DFT results

With vdW-DF-cx, we obtain for Bi1 Ti1 Zn1 (space group I4/mmm) a density of states within about 0.2 eV of the Fermi energy of 0.668 states/eV per atom. Calculations on Cd2 Se1 Te1 (space group P4/nmm) (-1.5% strain applied along the [100] axis) with r2SCAN yield a density of states within about 0.2 eV of the Fermi energy of 0.200 states/eV per atom, an E(ε) − E(0) of 1.400 meV/atom and a uniaxial tensile stress (negative in compression) of -0.990 GPa. With PBEsol, we obtain for Ni1 O6 Re1 Sr2 (space group Fm-3m) a density of states within about 0.2 eV of the Fermi energy of 0.591 states/eV per atom, a spin polarization near the Fermi level of 52.61 % and a highest spin moment of any atom of 1.547 Bohr magnetons. With HSE06, we obtain for Au1 In1 Se2 (space group R-3m) a density of states within about 0.2 eV of the Fermi energy of 0.315 states/eV per atom and a mean Fermi velocity ⟨v_F⟩ of 5.720 10⁵ m/s. Calculations on Al3 La3 Ru2 (space group C2/m) with r2SCAN yield a density of states within about 0.2 eV of the Fermi energy of 0.536 states/eV per atom. Calculations on Si1 Ta2 (space group I4/mcm) (+2.4% strain applied along the [110] axis) with rev-vdW-DF2 yield a density of states within about 0.2 eV of the Fermi energy of 0.553 states/eV per atom. Calculations on VPtSe2Te2 (space group P-3m1) (on the lattice of TaPtSe2Te2) with HSE06 yield a density of states within about 0.2 eV of the Fermi energy of 0.222 states/eV per atom, a spin polarization near the Fermi level of 29.64 % and a highest spin moment of any atom of 1.931 Bohr magnetons. Calculations on In3 S4 (space group Cmmm) (-2% strain applied along the [010] axis) with BEEF-vdW yield a density of states within about 0.2 eV of the Fermi energy of 0.147 states/eV per atom and a uniaxial tensile stress (negative in compression) of -1.869 GPa. Calculations on Al2 Cr5 Ti1 (space group P-4m2) (in the TiCr5Ga2 lattice) with revTPSS yield a density of states within about 0.2 eV of the Fermi energy of 0.752 states/eV per atom. With HSE06, we obtain for Cd3 Cu2 Li1 Mg2 (space group C222) a density of states within about 0.2 eV of the Fermi energy of 0.227 states/eV per atom. With vdW-DF-cx, we obtain for Ta3Ag (space group Pm-3n) a density of states within about 0.2 eV of the Fermi energy of 1.430 states/eV per atom. With rMS-RPBEl, we obtain for Sr2NiCuAs2 (space group P-6m2) a density of states within about 0.2 eV of the Fermi energy of 0.422 states/eV per atom. With PBEsol, we obtain for Co8Ag (space group I4/mmm) (on the lattice of Ir8Ag) a density of states within about 0.2 eV of the Fermi energy of 1.422 states/eV per atom, a spin polarization near the Fermi level of -77.66 % and a highest spin moment of any atom of 1.942 Bohr magnetons. Calculations on ZnSe (space group Fm-3m) (at 8 GPa) with rSCAN yield a density of states within about 0.2 eV of the Fermi energy of 0.250 states/eV per atom and a mean Fermi velocity ⟨v_F⟩ of 4.515 10⁵ m/s. With HSE12, we obtain for Au1 In1 Ni2 Sn4 (space group P-3m1) a density of states within about 0.2 eV of the Fermi energy of 0.331 states/eV per atom. With LDA (VWN), we obtain for Lu1 Pd1 Sn2 (space group P4/nmm) a density of states within about 0.2 eV of the Fermi energy of 0.516 states/eV per atom.